P6/mmm LaZn₅(10-10) contact on R-3 CaSnO₃(10-14), coincidence cell 2 by r2SCAN+rVV10 with HSE06 band edges (remark: this method failed a lab check: a barrier's change between two metals on one substrate) => n-type Schottky barrier 0.123 eV, p-type Schottky barrier 4.68 eV
I4/mmm ZrH₂(101) contact on P-3m1 Ba₅Ta₄O₁₅(0001) by r2SCAN+rVV10 with HSE06 band edges (remark: this method failed a lab check: a barrier's change between two metals on one substrate) => n-type Schottky barrier 0.935 eV, p-type Schottky barrier 3.41 eV
P4₂/mnm CoGa₃(100) contact on F-43m CdTe(110) by r2SCAN+rVV10 with HSE06 band edges (remark: this method failed a lab check: a barrier's change between two metals on one substrate) => n-type Schottky barrier 0.282 eV, p-type Schottky barrier 1.01 eV
LaSi₂/InP(110) Schottky junction by r2SCAN with HSE06 band edges (remark: this method failed a lab check: a barrier's change between two contacts on one III–V crystal; this method failed a lab check: a barrier's change between two nitrides or other such compounds on Si or Ge) => n-type Schottky barrier 0.244 eV, p-type Schottky barrier 1.09 eV
Im-3m Nb(100) contact on Pmc2₁ InGaN₂(010) [wurtzite (10-10)] by r2SCAN+rVV10 with HSE06 band edges (remark: this method failed a lab check: a barrier's change between two metals on one substrate) => n-type Schottky barrier -0.438 eV, p-type Schottky barrier 2.03 eV
TiB2 on AlGaAs2(110) by r2SCAN with HSE06 band edges (remark: this method failed a lab check: a barrier's change between two contacts on one III–V crystal; this method failed a lab check: a barrier's change between two nitrides or other such compounds on Si or Ge) => n-type Schottky barrier 0.691 eV, p-type Schottky barrier 1.05 eV
I4/m Ti4O5(100) on F-43m ZnSe(111)A by r2SCAN+rVV10 with HSE06 band edges (remark: this method failed a lab check: a barrier's change between two metals on one substrate) => n-type Schottky barrier 0.638 eV, p-type Schottky barrier 1.70 eV
P6₃/mmc Ti₂GaC(0001) contact on P6₃mc MgTe(11-20) by r2SCAN+rVV10 with HSE06 band edges (remark: this method failed a lab check: a barrier's change between two metals on one substrate) => n-type Schottky barrier 0.896 eV, p-type Schottky barrier 2.22 eV
P6₃/mmc V₂GaC(10-10) contact on P-4m2 AlInAs₂(100) [zincblende (110)] by r2SCAN+rVV10 with HSE06 band edges (remark: this method failed a lab check: a barrier's change between two metals on one substrate) => n-type Schottky barrier 0.437 eV, p-type Schottky barrier 0.961 eV
Fm-3m Co₂FeSi(110) contact on F-43m SiGe(110) by r2SCAN+rVV10 with HSE06 band edges (remark: this method failed a lab check: a barrier's change between two metals on one substrate) => n-type Schottky barrier 0.165 eV, p-type Schottky barrier 0.843 eV
P-62m Pd2Si(11-21) on P-31m BaSb2O6(11-20) by r2SCAN+rVV10 with HSE06 band edges (remark: this method failed a lab check: a barrier's change between two metals on one substrate) => n-type Schottky barrier 1.47 eV, p-type Schottky barrier 3.40 eV
Pm-3m ThTe(110) contact on P2₁/c As₂Se₃(010) by r2SCAN+rVV10 with HSE06 band edges (remark: this method failed a lab check: a barrier's change between two metals on one substrate) => n-type Schottky barrier 1.05 eV, p-type Schottky barrier 0.911 eV
P4/mbm YB₄(110) contact on P4/nmm PrSF(001) by r2SCAN+rVV10 with HSE06 band edges (remark: this method failed a lab check: a barrier's change between two metals on one substrate; 4f levels left out) => n-type Schottky barrier -0.195 eV, p-type Schottky barrier 2.27 eV
Im-3m Nb(110) contact on P2₁/c LaVO₄(001), coincidence cell 3 by r2SCAN+rVV10 with HSE06 band edges (remark: this method failed a lab check: a barrier's change between two metals on one substrate) => n-type Schottky barrier 0.874 eV, p-type Schottky barrier 4.24 eV
P63/mmc Nb2AlC(0001) on Fm-3m GeTe(111) by r2SCAN+rVV10 with HSE06 band edges (remark: this method failed a lab check: a barrier's change between two metals on one substrate) => n-type Schottky barrier -0.0525 eV, p-type Schottky barrier 0.334 eV
Im-3m Nb(110) on Fm-3m CaF2(111) by r2SCAN+rVV10 with HSE06 band edges (remark: this method failed a lab check: a barrier's change between two metals on one substrate) => n-type Schottky barrier 2.68 eV, p-type Schottky barrier 6.81 eV